Calculated properties

the MgS0.5Se0.5/MgS0.25Se0.75 heterojunction on GaAs(001) was studied in HSE06 + spin-orbit coupling, where its conduction band lineup (MgS0.25Se0.75 measured from MgS0.5Se0.5) equals -0.048 eV, its valence band lineup (MgS0.5Se0.5 measured from MgS0.25Se0.75) equals -0.184 eV, its calculated Eg(MgS0.5Se0.5) equals 3.804 eV and its calculated Eg(MgS0.25Se0.75) equals 3.572 eV.